Simulation summary

Compound; Case; lab value; Theory; Calculated E_g [eV]
β-Si₃N₄; -1.2% (0001) biaxial strain; unstrained Si3N4 (amorphous): band gap 5.0 eV (298 K); HSE06@PBE; 5.56